compound & symmetry & case & functional & remark & result \\
\hline
near-interface W_In defect in a-Al$_{2}$O$_{3}$/In$_{2}$O$_{3}$(001) (bixbyite) & - & 6.6 Å inside the bixbyite In$_{2}$O$_{3}$ layer, measured from interface 1 & r2SCAN & one site in one model; one charge is only metastable; the same calculation in HSE06 missed its lab check & E$_{V}$-referenced ε(+3/+2) of bixbyite In$_{2}$O$_{3}$ 1.90 eV \\
hydroxylated anatase TiO$_{2}$(001), with 4.7 terminal OH per nm², after replacing 1.6 OH per nm² by Br & - & reaction OH(surface) + 1/2 Br2(g) → Br(surface) + 1/2 O2(g) + 1/2 H2(g), cell area 1.28 nm² & r2SCAN+rVV10 & not checked against measurements; a rebuilt layer, which a real surface needn't reach & mean reaction energy between zero coverage and this coverage 1.84 eV \\
reaction TiCpCl3* → TiCpCl2* + Cl* on Si-terminated TiSi(210) (axes b < c < a) & - & - & r2SCAN+rVV10//rev-vdW-DF2 & the same calculation in rev-vdW-DF2 missed its lab check & reaction barrier measured from the adsorbed reactant 0.12 eV; transition-state energy referenced to the vapour-phase reactant -1.96 eV \\
elementary step HI(ads) + F(ads) → HF(ads) + I(ads) on Mo(110) & - & - & optB88-vdW//rev-vdW-DF2 & not checked against measurements & reaction energy with each species adsorbed separately -0.70 eV \\
gas-phase dissociation HfCp2(OMe)⁻ → HfCp(OMe) + Cp⁻ & - & - & ωB97M-V//ωB97X-D3(BJ) & not checked against measurements; spin-contaminated; more diffuse functions might bind the anion more; the ion is at best metastable & 0 K dissociation energy 2.49 eV \\
dissociation of adsorbed SiCl into adsorbed Cl and Si on Ir(111) & - & - & harmonic transition-state theory on RPBE//rev-vdW-DF2 & - & log10(k$_{f}$/s⁻¹) at 200 °C 0.0; log10(k$_{f}$/s⁻¹) at 300 °C 2.2; log10(k$_{f}$/s⁻¹) at 400 °C 3.8; log10 of the backward rate constant in site⁻¹ s⁻¹ at 300 °C and unit coverages 10.7 \\
elementary step TiHCl$_{3}$* → TiCl$_{3}$* + H* on the Al-terminated (110) surface of γ-TiAl & - & - & RPBE//rev-vdW-DF2 & this method puts whole depositions too far uphill; may include the slab's own magnetism & reaction energy with each species adsorbed separately -0.02 eV \\
amorphous mixed oxide of indium, gallium and zinc in the atomic proportions 1:3:6 & - & O atom (of those within 4 Å) whose 1s level changes most at an O vacancy holding one H (charge -1; with two electrons trapped on metals) & r2SCAN & such values missed their lab check; a learned potential made the glass; some sites may ionize in a larger cell; some sites aren't minima in HSE06; some sites include a lasting rearrangement of the glass; most sites are probably less stable than at charge +1 & ¹⁷O C_Q magnitude (mean of 12 sites) 3.21 MHz; ¹⁷O NMR quadrupolar coupling magnitude abs(C_Q), lowest of 12 sites 1.07 MHz; upper end of the range of ¹⁷O C_Q magnitudes across 12 sites 5.38 MHz; 1σ spread in the magnitude of C_Q(¹⁷O) across 12 sites 1.61 MHz \\
the reaction MoCl5* + SiI3* → MoCl4* + SiClI3* on Si-terminated tetragonal MoSi2(112) & - & - & r2SCAN+rVV10//rev-vdW-DF2 & this method puts whole depositions too far uphill; an adsorbate has partly split & reaction energy with each species adsorbed separately -0.05 eV \\
CH2CH adsorbed on Al-terminated Al3Ti(110) & - & - & rev-vdW-DF2 & - & nearest-neighbour C_ads–Al_surf distance 1.99 angstrom; nearest-neighbour C_ads–Ti_surf distance 2.29 angstrom; longest C-H bond length in the adsorbate 1.12 angstrom; C–C bond length in the adsorbate 1.50 angstrom \\
the aqueous cleavage of the Ga-O bond of Ga(OH)2(H2O)-OGa(OH)2(H2O) (a cluster model of Ga2O3) by H2O2 (keeping its O-O bond) & - & 3 further explicit waters, etchant at 1 mol/L, a path on which the metal first binds the new group & r2SCAN-D4/SMD//B3LYP-D4 & this method missed its lab check; the change with temperature is unreliable; the metal has fewer neighbors than in many solids, so may react far more easily than its film; the metal may hold too few waters; ωB97M-V's barriers on metals are below measured ones; forms with a further bridge, which can be much lower, were left out & log10 of the Eyring rate constant per bond (s⁻¹) at 80 °C and 1 M etchant 7.7 \\
monoclinic HfO$_{2}$ & P2$_{1}$/c & Si-for-Hf substitution paired with a N interstitial defect, charge +2, C1 symmetry, local vibrational mode: the highest of 4 & r2SCAN & its lab check passed, but had no case like this & mode frequency (harmonic) 1324 cm^-1; localised-mode wavenumber in the harmonic approximation for ¹⁵N rather than ¹⁴N on the defect's N site 1296 cm^-1; harmonic wavenumber for ²⁸Si → ³⁰Si isotopic substitution at the Si atom of the defect 1322 cm^-1 \\